near-interface V_Si at SiO₂/relaxed Si₀.₂₅Ge₀.₇₅(001), d_int = 2.4 Å in Si₀.₂₅Ge₀.₇₅ (interface #1), 1NN shell: 2 Ge, 2 Si / HSE06 (remark: one site in one model; one charge is only metastable; the defect moves or rebonds away from this site; its rebonding leaves an atom further out short of a bond; not converged with the cell's size; this method missed its lab check) / -3/-4 trap level above the Si₀.₂₅Ge₀.₇₅ valence band edge: 0.90 eV / EC − Et (-3/-4, Si₀.₂₅Ge₀.₇₅): -0.07 eV / thermodynamic charge-state transition energy (-3/-4) measured from the valence band top of amorphous SiO₂: 5.26 eV / thermodynamic transition level (-3/-4), energy below the conduction band minimum of amorphous SiO₂: 2.22 eV